Simulation summary

one-shot HSE06 on r2SCAN+rVV10 orbitals and geometries predicts that a free-standing (101) film of 6 cation layers cut from anatase (I41/amd) TiO2 (2×1 cell, bare, doped with 1 La for Ti and 1 F for O per 39 Å² cell, dopants in the second cation layer) (remark: the same calculation in r2SCAN+rVV10 missed its lab check) has a La segregation energy with respect to the middle of the slab (negative values favour segregation) of -0.208 eV per La.
r2SCAN on r2SCAN+rVV10 geometries gives a vacuum-separated HfO2 (111) slab containing 6 cation layers and constructed from the monoclinic structure (space group P21/c) (bare, doped with 2 La for Hf and 1 O vacancy per 49 Å² cell, dopants in the second cation layer) (remark: the same calculation in r2SCAN+rVV10 missed its lab check) a La segregation energy with respect to the middle of the slab (negative values favour segregation) of -0.734 eV per La.
one-shot HSE06 on r2SCAN+rVV10 orbitals and geometries gives an unsupported (111) nanosheet comprising 6 cationic layers of orthorhombic Pca21-Hf0.5Zr0.5O2 (polar axis c, Hf and Zr in alternate planes, with 1 × (OH⁻ added on the positive face and H⁺ added on the negative face), doped with 1 La for Hf and 1 interstitial H per 45 Å² cell, dopants in the outermost cation layer at the polarization's positive face) (remark: the same calculation in r2SCAN+rVV10 missed its lab check) a La segregation energy with respect to the middle of the slab (negative values favour segregation) of -2.700 eV per La.